compound & space group & system & method & remark & result \\
\hline
TaNbO5 & P2/m & -2.4% biaxial strain in the (001) plane & GLLB-SC & doubtful & mean electron mass 2.47 m_e \\
In4Al2N3As3 & P3m1 & - & DFT (PBEsol) & - & lattice constant a 3.767 Å; lattice constant c 18.96 Å; density 5.560 g/cm³; mean distance to the nearest neighbour 2.287 Å \\